Computed values

PBEsol on r2SCAN geometries run on Ru on Ta's site in amorphous Ta50Si20N30, mean over sites (remark: not checked against measurements; a learned potential made the glass; sites were chosen for an easy hop of the host's atom) finished: binding energy to a neighbouring Ta vacancy (positive if they attract) = -0.16 eV, barrier to hop into a neighbouring Ta vacancy = 1.39 eV, activation energy of the vacancy hop relative to Ta's own (barrier difference less binding) = -0.20 eV
rev-vdW-DF2 with HSE06 band edges run on 4H-SiC, Au interstitial defect, each chemical potential set to the energy per atom of the pure element (remark: a lower state may be missing; not checked against measurements) finished: formation energy with Fermi level in mid gap = 9.85 eV, most stable charge with Fermi level in mid gap = 1 e